Calculations on an ordered monolayer of the thiol C18H38S (R-SH → RS* + ½ H2, R = octadecyl) on adsorbate-free Ni(111) surface (3.85 × 10¹⁴ molecules/cm², 1 per cell) with rev-vdW-DF2 (remark: not checked against measurements; uncertain by about 0.2 μB) yield a coating-induced spin moment change of the ferromagnetic slab of -0.4 μB per molecule.